Simulation summary

According to DFT (r2SCAN), SrMgIn3 (F222) has a volume of 27.9 Å³/atom.
According to MACE-MPA-0 (machine-learned potential), VAu (P2_1/m, No. 11) (remark: doubtful) has a volume of 15.7 Å³/atom.
According to DFT-PBEsol, Ag replacing Rh (site 2 of 2) in HfRh6Sb (P4/mmm, No. 123) (1 in every 24 substituted) has a substitution energy of 0.93 eV.
According to rVV10, a 2D sheet of ordered GaSe0.5S0.5 (P2/m, No. 10) (1L) has a cleavage energy of 0.32 J/m2.
According to HISS, ZrCd (P4/nmm, No. 129) has a density of states within about 0.4 eV of the Fermi level of 0.553 states/eV per atom.
According to hybrid DFT (HSE06), a neutral missing Bi atom (site 1 of 2) in Ca8AuBi5 (I-4, No. 82) (28-atom cell, μi = μi(pure element)) (remark: doubtful: it includes the strain energy of another functional's geometry) has a formation energy of 2.83 eV.
At the DFT-PBEsol level, Sn replacing As (4-fold site) in ordered CaNi2P0.5As1.5 (C222, No. 21) (1 in every 9 substituted) shows a density of states within about 0.4 eV of the Fermi level of 0.569 states/eV per atom.
According to DFT (r2SCAN), TiAl2 (P6_3/mmc, No. 194) has a lattice constant a of 5.115 Å and a lattice constant c of 8.373 Å.
At the r2SCAN+rVV10 level, ScNiAl (P31m, No. 157) shows a density of states within about 0.4 eV of the Fermi level of 0.671 states/eV per atom.
At the hybrid DFT (HSE06) level, ordered In0.5Ga0.5P (P-4m2, No. 115) shows a calculated widest gap near the Fermi level of 1.804 eV and a calculated gap between filled and empty levels of 1.804 eV. As measured, In0.5Ga0.5P (phase not stated) has a band gap of 1.83 eV (p-type layer in tandem cell).
At the DFT (r2SCAN) level, a neutral Si vacancy (site 5 of 5) in Ge8Si5C3 (Cm) (48-atom cell) shows a mean outward shift of the defect site's first shell of neighbours of 0.212 Å and a largest shift of a host atom of 0.703 Å.
At the PBEsol+SOC level, a (0001) thin film of Ru4Co (roughly 11 Å in thickness, a {111} face of the cubic parent, outermost ruthenium substituted with iridium) shows a density of states within about 0.2 eV of the Fermi level of 1.359 states/eV per atom, a largest spin moment on one atom of 1.026 μB and a largest orbital moment on one atom, in size of 0.053 μB.
According to SevenNet-l3i5 (machine-learned potential), Mg replacing Si in Co3Si (P6_3/mmc, No. 194) (1 in every 6 substituted) has a substitution energy of 2.05 eV.
At the LAK level, LaTa2SiGeC (P4mm, No. 99) shows a density of states within about 0.4 eV of the Fermi level of 0.499 states/eV per atom.
At the DFT-PBEsol level, Co3Zn(11-20) surface (P-6m2, No. 187) (film 5.0 angstroms in thickness) shows a work function of 4.48 eV.
At the DFT (r2SCAN) level, Cr replacing Ti in orthorhombic perovskite barium titanate (1 in every 8 substituted) shows a lattice constant a of 3.952 Å, a lattice constant b of 5.702 Å, a lattice constant c of 5.736 Å, a mean distance from the doped site to its 6 nearest neighbours of 1.985 Å and a change in volume per atom of -0.739 %.
According to DFT (LDA), a neutral V vacancy in CaCo3V4O12 (Im-3) (40-atom cell) (remark: doubtful: the cells may be in different spin or electronic states, so their differences needn't come from the stated change) has a spin polarisation near the Fermi level of -74.34 %, a net spin moment of the cell of 15.55 μB and a largest spin moment on one atom of 2.411 μB.
At the DFT (r2SCAN) level, a (001) thin film of Sc2N (~7 Å thick, outermost Sc replaced by Al) shows a density of states within about 0.2 eV of the Fermi level of 0.283 states/eV per atom.
According to DFT (LDA), LaGa3 (C2/m, No. 12) has a density of states within about 0.2 eV of the Fermi level of 0.226 states/eV per atom.
According to DFT (r2SCAN), Ca6ZnAl (I4/mmm, No. 139) has a lattice constant a of 5.333 Å, a lattice constant c of 19.04 Å, a density of 2.041 g/cm³, a mean distance to the nearest neighbour of 3.351 Å and a shortest distance between two atoms of 3.211 Å.
According to DFT-PBEsol, TaTi2Si3 (P2/m, No. 10) has a density of states within about 0.2 eV of the Fermi level of 0.605 states/eV per atom, a shear modulus (Hill average) of 61.36 GPa, a Young's modulus (Hill average) of 162.4 GPa, a Poisson's ratio (Hill average) of 0.324, a longitudinal speed of sound in a polycrystal of 5.872 km/s and a transverse speed of sound in a polycrystal of 2.999 km/s.
According to hybrid DFT (HSE06), ZnMn2Te4 (I4_1/amd, No. 141) has a density of states within about 0.4 eV of the Fermi level of 0.314 states/eV per atom, a spin polarisation near the Fermi level of 91.98 % and a largest spin moment on one atom of 4.441 μB.
At the hybrid DFT (HSE06) level, the (111) surface of Mn2Rh6B (Fm-3m) (13.4 Å film) shows a net magnetic moment of 1.17 μB/atom.
According to DFT-PBEsol, Fe2CuCo2Pt4 (C2/m, No. 12) has a volume of 13.0 Å³/atom.